{"compound": "Si(111) with a single hydrogen atom chemisorbed on each first-layer silicon atom", "system": "etch step (*Si)Si(OH)3 + H2O(g) + NH3(g) → *SiH + NH3(g) + Si(OH)4(g) (H2O breaking the last Si-Si back bond, with NH3 as the proton's relay; once the site has reacted with 2 H2O), supercell cross-section 1.15 nm²", "method": "HSE06-D3(BJ)//r2SCAN+rVV10", "remark": "r2SCAN+rVV10 missed its lab check on barriers; a higher saddle may lie on the way", "forward barrier from the adsorbed state [eV]": 0.90, "energy of the transition state with respect to the infinitely separated reactants [eV]": -0.14}
{"compound": "amorphous SiO2 with 4.1 OH per nm²", "system": "reaction FC6H4NH2 → C6H5FN* + H* (by N-H scission, opening one of the surface's Si-O bonds), 1.45 nm² cell", "method": "r2SCAN+rVV10", "remark": "this method missed its lab check on barriers; one patch of a glass that a learned potential made; the slab has a lower form", "activation energy E_a referenced to the adsorbed state [eV]": 1.82, "energy of the transition state with respect to the separated reactants [eV]": 0.68}